Relaxed structures from a DFT study of the aqueous cleavage of the Zr-N bond of ZrF3-NH2 (a cluster model of the oxidised surface of a nitride of Zr) by HF with H3O⁺; 3 further explicit waters, its parts already together

They can include metastable forms and fragments. Learned potentials proposed many of the starting structures.

The reactants' complex (4 F, 12 H, 1 N, 4 O and 1 Zr atoms, charge +1, singlet), relaxed in B3LYP-D4 in a continuum of water:
22
pbc="F F F"
F 0.562 0.996 -2.391
Zr -0.032 0.819 -0.518
F 1.293 0.201 0.855
F -1.145 2.311 0.122
N 1.508 2.571 -0.41
F -0.517 -2.823 1.082
O -1.956 0.402 -1.754
O 1.448 -2.084 2.184
O 0.295 -1.383 -1.129
O -1.416 -0.238 0.992
H 1.24 3.35 -1.02
H 2.445 2.276 -0.7
H 0.357 -2.549 1.63
H -2.82 0.591 -1.353
H -1.986 0.769 -2.653
H 1.596 2.951 0.537
H 1.333 -1.973 3.143
H 1.514 -1.174 1.804
H 0.024 -2.067 -0.478
H -0.076 -1.657 -1.984
H -2.372 -0.081 0.934
H -1.294 -1.207 1.107

The products' complex (4 F, 12 H, 1 N, 4 O and 1 Zr atoms, charge +1, singlet), relaxed in B3LYP-D4 in a continuum of water:
22
pbc="F F F"
F 0.63 1.472 -1.173
Zr -1.37 1.34 -1.346
F -1.792 3.26 -1.454
F -3.24 0.715 -1.099
N 2.111 -0.085 0.57
F -1.305 1.037 -3.292
O -1.306 1.653 0.895
O -0.027 -0.062 2.49
O -0.975 -0.822 -0.881
O 1.269 -2.243 -1.139
H 1.474 -0.126 1.39
H 3.074 0.098 0.868
H -0.484 -0.913 2.587
H -2.096 1.982 1.352
H -0.857 1.008 1.512
H 2.05 -0.979 0.05
H -0.141 -1.355 -1.012
H -1.706 -1.447 -0.759
H 0.112 0.259 3.396
H 1.769 0.662 -0.062
H 1.632 -2.289 -2.039
H 1.177 -3.166 -0.852

An intermediate (4 F, 12 H, 1 N, 4 O and 1 Zr atoms, charge +1, singlet), relaxed in B3LYP-D4 in a continuum of water:
22
pbc="F F F"
F 0.067 1.783 1.614
Zr -1.119 1.414 0.045
F -0.736 3.018 -1.037
F -1.342 -0.546 0.533
N -2.472 0.76 -1.772
F -2.789 2.044 0.857
O 1.826 -1.794 -0.966
O 0.696 -1.883 1.384
O 1.797 -0.02 2.669
O 0.581 0.601 -1.166
H -2.908 1.558 -2.245
H -3.236 0.14 -1.484
H -1.942 0.252 -2.488
H 1.566 -2.486 -1.598
H 2.796 -1.748 -1.009
H 1.225 0.736 2.408
H -0.173 -1.461 1.121
H 1.208 -1.955 0.515
H 1.184 -1.159 1.966
H 1.721 -0.089 3.635
H 1.023 1.122 -1.855
H 1.026 -0.287 -1.127
